Simulation summary

TlZr2 (#139) / optB88-vdW / theoretical VBM–CBM gap: 0.0 eV
LiAt (F-43m) / HSE06 / theoretical VBM–CBM gap: 4.1 eV